DFT results

DFT (r2SCAN) gives vanadium on the lead site in Pb2ZrTiO6 (R3m) (3a site, CN = 9 (O), d_avg = 2.77 Å) an on-site magnetic moment of V in the -2 charge state, integrated over the PAW sphere of 2.62 Bohr magnetons.